* triclinic diniobium pentoxide (P1, triclinic), H interstitial, defect formation energy minimized over growth conditions: r2SCAN with HSE06 band edges E_form at the VBM (q = +1) -2.64 eV, E_form at the VBM (q = 0) 0.40 eV
* cubic Yb2MgS4 (Fd-3m, cubic), (110)-oriented surface, outermost layer YbS1.5 (out of YbS2), subsurface YbMgS2: r2SCAN work function φ 5.40 eV
* monoclinic In3AsSe3 (Cm, monoclinic), self-trapped electron polaron: r2SCAN+rVV10 (remark: no self-trapped carrier was found) self-trapping energy 0.00 eV
* trigonal molybdenum sulfoselenide (P-3m1, trigonal), Se vacancy, defect formation energy minimized over growth conditions: r2SCAN+rVV10 with HSE06 band edges formation energy with the Fermi level at midgap 1.62 eV
* AgVO3·H2O (Pnma), Sr on Ag's site: r2SCAN+rVV10 with HSE06 band edges number of unpaired spins in charge state +1 0.00, number of unpaired spins in charge state 0 1, number of unpaired spins in charge state -1 0.00
* C14H14BrNO5 (P21): r2SCAN+rVV10 with HSE06 band edges n-type doping limit below the CBM 4.16 eV
* hexagonal Dy3AgGeS7 (P63, hexagonal), Dy on the Ag site: HSE06 (remark: further charges may be stable; 4f levels left out) transition level (0/2+) above Ev 2.33 eV, transition level (0/2+) below Ec 0.59 eV
* LuBiO3 (Pnma), (001) surface, ending in 2 O over O, from the bulk band edges: r2SCAN CBM depth below vacuum 1.70 eV